DFT results

## Ca3SeC3 (space group P-6m2)
DFT (PBEsol) results
cell volume per atom: 18 A^3/atom